Compound  Space group  Functional  Result  experiment
La8Ge3SbTe4  R-3m  r2SCAN+rVV10  elongation of the equilibrium shape 1.01; flatness of the equilibrium shape 1; share of the equilibrium shape on its main form of face 100 %; mean surface energy of the equilibrium shape 0.70 J/m²; formation energy of a 5 nm particle -1.348 eV per atom; sphericity of the equilibrium shape 0.81  -
alpha-Tl  -  r2SCAN+rVV10  elongation of the equilibrium shape 1.04; flatness of the equilibrium shape 1; share of the equilibrium shape on its main form of face 19 %; mean surface energy of the equilibrium shape 0.524 J/m²; formation energy of a 5 nm particle 0.116 eV per atom; sphericity of the equilibrium shape 0.98  Tl (phase not stated): mean surface energy 0.562 J/m² (545 K, in vacuum or argon)
Gd2AgSi3  Imm2  r2SCAN+rVV10  elongation of the equilibrium shape 1.03; flatness of the equilibrium shape 1.15; mean surface energy of the equilibrium shape 1.343 J/m²; formation energy of a 5 nm particle -0.449 eV per atom; sphericity of the equilibrium shape 0.95  -
BiScSe3  P2_1/m  r2SCAN+rVV10  elongation of the equilibrium shape 1.23; flatness of the equilibrium shape 1.211; share of the equilibrium shape on its main form of face 29 %; mean surface energy of the equilibrium shape 0.48 J/m²; formation energy of a 5 nm particle -1.063 eV per atom; sphericity of the equilibrium shape 0.89  -